Sr2Sn2AsP (P4mm) by r2SCAN+rVV10 -> 400–700 nm absorption cross section per volume of a sphere in water in the small-particle limit 22 μm²/μm³, 700–1350 nm absorption cross section per volume of a sphere in water in the small-particle limit 11 μm²/μm³
Ga3Pd4NiLa2 (#115) by DFT-r2SCAN -> 400–700 nm absorption cross section per volume of a sphere in water in the small-particle limit 24 μm²/μm³, 700–1350 nm absorption cross section per volume of a sphere in water in the small-particle limit 5.0 μm²/μm³